Computed values

Crystal	Symmetry	System	Theory	Remark	Result	lab value
L12 Cu₃Pd (111)	#221	4.3 Å thick	LDA	doubtful: it includes the strain energy of another functional's geometry	E_surf 2.00 J m⁻²	-
Br₅ClF₆Ti₃	#5	-	r2SCAN+D3(BJ)-ATM	-	directional harmonic mean hole mass ⟨1/m_h*⟩⁻¹ 1.212 m0	-
O₇Sr₂Ta₂	#227	V_Sr (q = 0) defect, calculated in a cell of 44 atoms	PBEsol	-	net spin magnetic moment per cell 2 μB; largest local spin magnetic moment μ_spin 0.509 μB	-
ReTe₂	#205	-	PBEsol	-	lattice parameter a 6.477 Å; volumetric mass density 10.79 g/cc; mean nearest-neighbour (NN) spacing 2.669 Å; min. internuclear distance 2.669 Å	ReTe2 (orthorhombic, Pbca): density 9.712 g/cm³ (X-ray density)
KNaNbO₆Sb	#216	-	SevenNet-0 (machine-learned potential)	-	bulk modulus B_0 161 GPa	-
Ru2NiCu	R-3m	-	PET-OMat-S (machine-learned potential)	-	Hill-averaged shear modulus G_H 103.6 GPa; E_Hill 268.3 GPa; elastic stiffness coefficient c11 392.2 GPa; elastic stiffness coefficient c12 156.0 GPa; elastic stiffness coefficient c13 126.4 GPa; elastic stiffness coefficient c33 368.0 GPa	-
Pd3Ni3GeSi2	P3	As substituting for Si (next to 3 Ni and 6 Pd), 1 in 6	PBE	-	substitutional energy 0.84 eV	-
Ge₂O₈TaY	#82	-	LDA	-	E_form -2.78 eV/atom	-
tetragonal GeS₂	#122	-	PBE+D3	-	calculated largest eigenvalue gap in the neighborhood of the Fermi level 2.405 eV; calculated occupied-unoccupied gap 2.405 eV	GeS2 (amorphous): optical gap 3.2 eV (298 K, approximate)
B₆Ca	#221	V_B (q = 0) defect, supercell size: 56 atoms, chemical potential limit: B-rich	r2SCAN	-	ΔE_f 4.73 eV	-
Pb3Cd2Te5	C2/m	(100) surface, 19.2 Å film	PBE	doubtful: it includes the strain energy of another functional's geometry	E_surf 0.26 J m⁻²	-
TaGe2	P6222	(0001) surface, 11.2 Å film	SevenNet-0 (machine-learned potential)	-	E_surf 1.11 J m⁻²	-
ordered Ga₀.₅Al₀.₅N (11-20)	#156	4.8 Å thick	HSE06@PBE	-	calculated E_g 2.72 eV	-
hexagonal close-packed Zn (0001)	-	7.4 Å thick	MACE-MPA-0 (machine-learned potential)	-	E_surf 0.34 J m⁻²	surface energy 0.575 J/m² (hcp, single crystal, (0001) face, cleavage)
YInGa2N4	I-4	Pb substituting for Y, 1 in 4	PBEsol	-	calculated occupied-unoccupied gap 0.000 eV	-
Si	#12	V_Si (q = 0) defect (site 3 of 4), vs. pure elements, 48 atoms/cell	PBE	doubtful	ΔE_f 2.87 eV	-